{"compound": "4H-silicon carbide", "space_group": "P6_3mc", "system": "calcium hopping between interstitial positions, path: the lowest for long-range travel within one plane, charge +2", "method": "r2SCAN", "remark": "not checked against measurements", "migration barrier [eV]": 2.77}
{"compound": "MoP", "space_group": "P-6m2", "system": "Mo migration by the vacancy mechanism, self-diffusion", "method": "PBEsol on r²SCAN geometries", "remark": "not checked against measurements; a structure wasn't relaxed in its final electronic state; a saddle isn't fully relaxed; activation energies built on it missed their lab check", "activation energy for migration within the (001) plane [eV]": 4.15, "upper bound on the migration barrier for three-dimensional diffusion [eV]": 5.75}
{"compound": "YSi (yttrium monosilicide)", "space_group": "Cmcm", "system": "V_Y–V_Si complex", "method": "r2SCAN", "remark": "this method missed its lab check on diffusion in compounds; a lower path may exist; uses lower magnetic states in which it wasn't relaxed", "a-axis diffusion barrier [eV]": 2.02, "activation energy for diffusion along a (formation + migration), stoichiometric crystal at 300 °C [eV]": 5.47, "migration energy along the b axis [eV]": 2.02, "activation energy for diffusion along b (formation + migration), stoichiometric crystal at 300 °C [eV]": 5.47, "migration barrier along c [eV]": 1.46, "defect formation energy plus migration barrier along the c axis, stoichiometric crystal at 300 °C [eV]": 4.91}
{"compound": "Mo (molybdenum)", "system": "fluorine hopping between interstitial positions, path: the lowest for long-range travel", "method": "RPBE", "migration barrier [eV]": 0.21}
{"compound": "Ti5Si3 (pentatitanium trisilicide)", "space_group": "P6_3/mcm", "system": "vacancy-mediated migration of copper, substituting for Ti, as a complex with a vacant Ti site", "method": "RPBE on r²SCAN geometries", "remark": "not checked against measurements; activation energies built on it missed their lab check", "diffusion barrier along [001] [eV]": 2.31, "upper bound on the migration barrier for three-dimensional diffusion [eV]": 2.45, "E_saddle,max (solute hops) − E_min (solute–vacancy pair) [eV]": 1.18}
{"compound": "Ta2C", "space_group": "P-3m1", "system": "Mo migration by the interstitial mechanism", "method": "RPBE on r²SCAN geometries", "remark": "not checked against measurements", "activation energy for migration within the (001) plane [eV]": 2.73, "upper bound on the migration barrier for three-dimensional diffusion [eV]": 3.41, "solution energy at the highest saddle point, relative to bulk Mo [eV]": 9.90}
{"compound": "HfN (hafnium nitride)", "space_group": "Fm-3m", "system": "tungsten hopping between interstitial positions", "method": "r2SCAN", "remark": "not checked against measurements", "Em (3D) [eV]": 1.83, "solution energy at the highest saddle point, relative to bulk W [eV]": 13.38}
{"compound": "adsorbed niobium atom on the Al-terminated (110) facet of Al3Nb in the D0_22 phase", "system": "most stable termination, unreconstructed", "method": "PBEsol", "remark": "the same calculation in r2SCAN missed its lab check on pure metals' adatoms; its lowest form is Nb on Al's site plus Al adatom", "diffusion barrier Em along [-110] [eV]": 1.14, "ΔEf + ΔEm for diffusive transport along [-110], stoichiometric crystal at 300 °C [eV]": 3.23, "Em along [-110] (from the lowest metastable state on the path) [eV]": 0.56, "hopping barrier across [-110] [eV]": 1.51, "Q⊥ (E_f + Em) for diffusion perpendicular to [-110], stoichiometric crystal at 300 °C [eV]": 3.60, "diffusion barrier across [-110] measured from the lowest-energy metastable state on the pathway [eV]": 0.93}